CaScZn₄ (F4̄3m, cubic), substitutional mercury on the zinc site (Hg(Zn)), 1 in 16
functional: r2SCAN-L
remark: doubtful: it includes the strain energy of another functional's geometry
substitution energy E_sub: 0.30 eV